DFT results

Within GAM, mercury substituting for gallium in Ga6 Ru1 Sr2 (P-3) (on 1 of 18 sublattice sites) (remark: doubtful: it includes the strain energy of another functional's geometry) is found to have an energy of substitution of 1.0 eV.
Pb substituting for Nb in D022 NbPd3 (I4/mmm) (1 in 9) was studied in rev-vdW-DF2 (remark: doubtful: it includes the strain energy of another functional's geometry), where its energy of substitution equals 1.5 eV.
Selenium substituting for arsenic in As1 Ir1 Te1 (P213) (on 1 of 8 sublattice sites) was studied in SevenNet-0 (machine-learned potential), where its energy of substitution equals 0.4 eV.
Within HSE, lanthanum substituting for strontium in Ca2 Sr1 Zn2 (C2/m) (on 1 of 5 sublattice sites) is found to have an energy of substitution of 0.2 eV.
Arsenic substituting for phosphorus (site 1 of 2) in Ba3 In2 P4 (C2/c) (on 1 of 16 sublattice sites) was studied in PBEsol+D3(BJ) (remark: doubtful: it includes the strain energy of another functional's geometry), where its energy of substitution equals -0.1 eV.
V substituting for Nb in NbS (P-3m1) (1 in 18) was studied in r2SCAN+SOC, where its energy of substitution equals 0.3 eV.
Lead substituting for silver (site 1 of 2) in Ag2 Al1 S4 Tl1 (I-4) (on 1 of 8 sublattice sites) was studied in rSCAN (remark: doubtful: it includes the strain energy of another functional's geometry), where its energy of substitution equals 0.5 eV.
Tin substituting for gallium (6-fold site) in Cu2 Ga9 Y3 (C2/m) (on 1 of 18 sublattice sites) was studied in GGA-PBEsol, where its energy of substitution equals 0.4 eV.
Within r²SCAN, boron substituting for nitrogen (next to 4 Al) in Al2 Mo1 N4 W1 (P3m1) (on 1 of 16 sublattice sites) is found to have an energy of substitution of 7.5 eV.
Within r2SCAN+D3(BJ), bismuth substituting for mercury in Ag1 Cu1 Hg1 Se4 Si1 (I-4) (on 1 of 4 sublattice sites) (remark: doubtful: it includes the strain energy of another functional's geometry) is found to have an energy of substitution of 0.8 eV.
Within r²SCAN, zirconium substituting for bismuth in Bi1 O3 Y1 (C2/c) (on 1 of 8 sublattice sites) is found to have an energy of substitution of -4.4 eV.
Within HSE, iridium substituting for rhodium (next to 12 Rh) in Rh7 Ta1 (Fm-3m) (on 1 of 28 sublattice sites) (remark: doubtful: it includes the strain energy of another functional's geometry) is found to have an energy of substitution of -0.2 eV.
Within r²SCAN, In substituting for Sn in YScPd4Sn2 (R-3m) (1 in 8) is found to have an energy of substitution of 0.0 eV.
Within HSE, Si substituting for B in Li2AlBS4 (I-4) (1 in 8) is found to have an energy of substitution of 1.6 eV.
Within PET-OMat-S+D3(BJ) (machine-learned potential), chlorine substituting for sulfur (site 1 of 5) in Pt1 S5 Se3 Sn3 (Pm) (on 1 of 10 sublattice sites) is found to have an energy of substitution of -0.5 eV.
As substituting for Si in Sc2SiTe (R-3m) (1 in 7) was studied in PET-OMat-S (machine-learned potential), where its energy of substitution equals -1.7 eV.
Hydrogen substituting for oxygen in delafossite copper aluminum dioxide (R-3m) (on 1 of 14 sublattice sites) was studied in GGA-PBEsol, where its energy of substitution equals 5.9 eV.
Within GGA-PBEsol, germanium substituting for aluminum in Al2 Hf1 Pd4 Ti1 (P-6m2) (on 1 of 8 sublattice sites) is found to have an energy of substitution of 0.3 eV.
Copper substituting for cobalt in B1 Co6 Zr2 (Fm-3m) (on 1 of 24 sublattice sites) was studied in r2SCAN+rVV10 (remark: doubtful: it includes the strain energy of another functional's geometry), where its energy of substitution equals 0.5 eV.
Antimony substituting for selenium in Au3 Se4 V1 (P-43m) (on 1 of 16 sublattice sites) was studied in GGA-PBEsol, where its energy of substitution equals 0.8 eV.
Within BEEF-vdW, Li substituting for Sn in 2H-SnS2 (P-3m1) (1 in 9) (remark: doubtful: it includes the strain energy of another functional's geometry) is found to have an energy of substitution of 2.4 eV.
Phosphorus substituting for oxygen (next to 2 Ge) in melilite-type Ba2CuGe2O7 (on 1 of 28 sublattice sites) was studied in GGA-PBEsol (remark: doubtful), where its energy of substitution equals 5.3 eV.
Within PET-MAD-S 1.6 (machine-learned potential), Cd substituting for Hg in Ag2HgGeTe4 (I-4) (1 in 4) is found to have an energy of substitution of -0.7 eV.
Zn substituting for Ag in AgAlSe2 (P-4m2) (1 in 8) was studied in MS-PBEl (remark: doubtful: it includes the strain energy of another functional's geometry), where its energy of substitution equals 0.7 eV.